Computed values

Task: estimate the PBEsol+SOC result for UFeAs2 (P4/nmm) (uniaxial strain ε = +1% along [100]).
Answer: computed E_gap 0.00 eV

Q: What does PBEsol+DMFT give for Rh4CuZnGa2 (P4/mmm) (ordering with P4/mmm symmetry, 67% of pairs unlike)?
A: The computed E_gap is 0.00 eV.